First-principles data

Crystal & Symmetry & Case & measured & Method & Remark & Result \\
\hline
Hf$_{8}$Zr$_{3}$TiN$_{4}$ & C2/m & - & - & r2SCAN & - & mean distance from Ti to its 2 nearest neighbours 2.139 Å; mean distance from Zr to its 2 nearest neighbours 2.274 Å \\
Ti$_{2}$NbMo$_{3}$ & Amm2 & - & - & LDA & doubtful: it includes the strain energy of another functional's geometry & formation energy -0.12 eV/atom \\
Ge$_{9}$Si$_{2}$C & P3m1 & - & - & PBEsol & - & density of states within about 0.4 eV of the Fermi level 0.111 states/eV per atom \\
(010) Al$_{2}$Ge$_{2}$O$_{7}$ surface & P2$_{1}$/c & 14.4-Å-thick slab & - & MACE-MPA-0 (machine-learned potential) & - & surface energy 0.99 J/m2 \\
Ba$_{2}$MgB$_{2}$O$_{6}$ & R$\bar{3}$m & Ga incorporated on the B sublattice, 1 out of 8 & - & HSE06 & - & calculated widest gap near the Fermi level 5.707 eV; calculated gap between filled and empty levels 5.707 eV \\
LaPt4Pd & P-6m2 & In substituting for Pd, 1 in 6 & - & PBEsol & - & substitution energy -0.01 eV \\
(001) La$_{3}$FeC$_{3}$ surface & Cmcm & 10.9-Å-thick slab & - & HSE06 & - & density of states within about 0.2 eV of the Fermi level 0.352 states/eV per atom; spin polarisation near the Fermi level -4.67 %; largest spin moment on one atom 1.829 μB \\
ordered Ta$_{0.625}$Nb$_{0.375}$C & P4/mmm & neutral Ta vacancy (site 2 of 2), 32-atom cell, μ$_{i}$ = μ$_{i}$(pure element) & - & r2SCAN & doubtful & formation energy 4.13 eV \\
Sn3Ge2Si & I-4m2 & (100) surface, 8.6 Å film, hydrogen-capped & - & SCAN+rVV10 & - & ionization potential 4.64 eV \\
Pd$_{8}$As$_{2}$P & P$\bar{1}$ & - & - & r2SCAN & - & lattice constant a 4.094 Å; lattice constant b 5.898 Å; lattice constant c 7.633 Å \\
(010) Ga$_{2}$Al$_{3}$As$_{4}$Sb surface & Imm2 & 8.2-Å-thick slab & - & HSE06 & - & calculated smallest direct gap 1.645 eV \\
Ti3Fe2Al & P4/mmm & (101) surface, 8.3 Å film & - & PBEsol & - & work function 3.87 eV \\
Cd$_{2}$Hg$_{4}$S$_{3}$Se$_{3}$ & Cm & - & - & r2SCAN & - & lattice constant a 18.54 Å; lattice constant b 4.278 Å; lattice constant c 8.554 Å; β of the conventional cell 103.3 ° \\
Hf2PtSe4Te2 & - & neutral Te vacancy (next to 3 Hf) in a sheet, 27-atom cell & - & HSE06 & doubtful & electron affinity 4.76 eV \\
Ga$_{2}$Te$_{4}$Se & C2/m & - & - & HSE06+D3(BJ) & - & volume 28.1 Å³/atom \\
ordered K$_{0.8}$Na$_{0.2}$At & R$\bar{3}$m & - & - & PET-MAD-S 1.6 (machine-learned potential) & without LO-TO splitting & highest zone-center phonon 138 cm-1 \\
h-ditungsten trinitride & - & nanosheet, layer number N = 1 & - & r2SCAN+D3(BJ) & - & cleavage energy 0.62 J/m2 \\
(100) Pt$_{4}$Ag surface & C2/m & 12.2-Å-thick slab & - & PBEsol & - & work function 5.58 eV \\
Sc$_{6}$SnPbS & P3m1 & - & - & MACE-MPA-0 (machine-learned potential) & - & formation energy -0.69 eV/atom \\
CdTe (cadmium(II) telluride) & Pmmn & Al incorporated on the Cd sublattice (site 2 of 2), 1 out of 12 & undoped CdTe (F-43m): band gap = 1.56 eV (bulk) & r2SCAN+D4 & doubtful: it relaxed to a cell whose proportions differ from the given one's by over 8% & calculated widest gap near the Fermi level 1.102 eV; calculated gap between filled and empty levels 0.000 eV \\
CrMnAl$_{2}$ & - & (110)-oriented slab, thickness ≈ 10 Å, In substituted for the outermost Al & - & r2SCAN & doubtful & density of states within about 0.2 eV of the Fermi level 0.410 states/eV per atom; spin polarisation near the Fermi level 24.90 %; largest spin moment on one atom 2.515 μB \\
(110) LaScZn$_{2}$ surface & P4/mmm & 4.9-Å-thick slab & - & r2SCAN & - & work function 3.21 eV \\
ScCu$_{2}$Al$_{3}$ & P6/mmm & Hf incorporated on the Sc sublattice, doped with 25% hafnium & - & v2-sregTM & doubtful: the k-mesh, or the interpolation on it, may be too coarse & density of states within about 0.4 eV of the Fermi level 0.312 states/eV per atom \\
Zr2Ni2Au & P4/mbm & (101) surface, 10.4 Å film & - & PBEsol & - & work function 3.60 eV \\